First-principles data

Formula & Space group & Case & Method & Remark & ΔV_rel (q = +3, EF = EV) [Å³] & Relaxation volume ΔV_rel of the +3 charge state, Fermi energy at the conduction band edge [Å³] \\
\hline
monoclinic HfO2 & P21/c & N on O's site next to Y on Hf's site, in its lowest form at each charge & DD-r²SCAN & not checked against measurements & 13.6 & 17.4 \\